DFT results

| formula | case | theory | remark | result |
|---|---|---|---|---|
| bare (110) face of molybdenum | reaction MoO2Cl2 → MoO2Cl* + Cl* at a full inhibitor layer of N,N-dimethylaniline (bound by PhNMe2 → C8H10N* + ½ H2; 2.0 per nm²), 1.54 nm² surface unit cell | r2SCAN+rVV10 | not checked against measurements; a higher saddle may lie on the way; from a constrained structure, not a true saddle | ETS relative to the separated reactants -1.99 eV; surface reaction barrier starting from the adsorbed state 1.22 eV |
| OH-terminated amorphous Al2O3 (7.2 OH nm⁻²) | reaction triazole → C2H2N3* + H* (by N-H scission; triazole = 1,2,4-triazole), 1.11 nm² surface unit cell | optB88-vdW//r2SCAN+rVV10 | r2SCAN+rVV10 missed its lab check on barriers; one patch of a glass that a learned potential made; other bonds change too; the slab has a lower form | ETS relative to the separated reactants -0.71 eV |
| bare W(110) | reaction [C7H7N]H* + Hf(NMe2)4 → [C7H7N]Hf(NMe2)3* + HNMe2 (Hf(NMe2)4 = tetrakis(dimethylamido)hafnium) at a full inhibitor layer of p-toluidine (bound by toluidine → C7H8N* + ½ H2; 2.0 per nm²), 1.48 nm² cell | r2SCAN+rVV10 | not checked against measurements | ETS relative to the separated reactants -0.31 eV; surface reaction barrier starting from the adsorbed state 0.67 eV; reaction energy before product desorption, relative to the separated reactants -0.93 eV; E(separated products) − E(separated reactants) -0.46 eV |
| methylated amorphous SiO2 (a model of SiOCH), with 2.8 Si-CH3 and 1.4 OH per nm² | reaction Ru(tmm)(CO)3 → Ru(tmm)(CO)2* + CO (Ru(tmm)(CO)3 = tricarbonyl(trimethylenemethane)ruthenium) at a full inhibitor layer of (dimethylamino)trimethylsilane (bound by SiMe3(NMe2) + H* → SiC3H9* + C2H7N; 0.7 per nm²), 1.45 nm² cell | ωB97M-V//r2SCAN+rVV10 | not checked against measurements; one patch of a glass that a learned potential made; the slab may have a lower form | ETS relative to the separated reactants 1.06 eV; surface reaction barrier starting from the adsorbed state 1.63 eV; shift of the transition-state energy by the inhibitor, inhibited less uninhibited surface, each at its best site -0.06 eV; reaction energy before product desorption, relative to the separated reactants 0.74 eV; E(separated products) − E(separated reactants) 0.98 eV |
| bare TiN(100) | reaction Ru(chd)(CO)3 → Ru(chd)(CO)2* + CO* (Ru(chd)(CO)3 = tricarbonyl(1,3-cyclohexadiene)ruthenium) at a full inhibitor layer of butanal (bound by butanal → C4H7O* + ½ H2; 5.6 per nm²), 1.78 nm² cell | rev-vdW-DF2//r2SCAN+rVV10 | not checked against measurements; a structure isn't fully relaxed; from a constrained structure, not a true saddle | ETS relative to the separated reactants 5.10 eV; shift of the transition-state energy by the inhibitor, inhibited less uninhibited surface, each at its best site 5.56 eV |
| OH-terminated amorphous HfO2 (6.7 OH nm⁻²) | reaction [CH3S]* + Hf(NMe2)4 → NMe2* + [CH3S]Hf(NMe2)3 (Hf(NMe2)4 = tetrakis(dimethylamido)hafnium) at a full inhibitor layer of methanethiol (bound by MeSH + OH* → CH3S* + H2O; 3.3 per nm²), 1.19 nm² surface unit cell | ωB97M-V//r2SCAN+rVV10 | not checked against measurements; from a constrained structure, not a true saddle; one patch of a glass that a learned potential made; the products lie above the transition state | ETS relative to the separated reactants -0.57 eV |
| a-Si3N4 with 4.3 NH2/nm² and 4.3 NH/nm² | reaction [CHO2]* + HfCl4 → Cl* + [CHO2]HfCl3 at a full inhibitor layer of HCOOH (bound by HCOOH + NH2* → CHO2* + NH3; 4.3 per nm²), 1.16 nm² surface unit cell | HSE06-D3(BJ)//r2SCAN+rVV10 | not checked against measurements; its edge-sharing tetrahedra may be unusually reactive; one patch of a glass that a learned potential made; the slab has a lower form | ETS relative to the separated reactants 0.25 eV; surface reaction barrier starting from the adsorbed state 1.92 eV; reaction energy before product desorption, relative to the separated reactants -0.94 eV; E(separated products) − E(separated reactants) 0.17 eV |
| non-crystalline Si2N2O | reaction Si-O + H2 → Si-H + H-O of one molecule with one Si-O bond, site selected for a low-energy activated complex, Si–O distance 1.64 Å, first shell of 1 O and 3 N for the attacked Si and 2 Si for the leaving O, Si–O–Si = 115° | rev-vdW-DF2 on r2SCAN+rVV10 geometries | barely checked against measurements; a learned potential made the glass; probably about 0.2 eV too low, to judge by coupled cluster on molecules; the attacked bond doesn't fully break | transition-state energy relative to the gas-phase molecule and pristine glass 1.65 eV; activation energy Ea from the lowest-energy pre-reaction state at the bond 1.62 eV |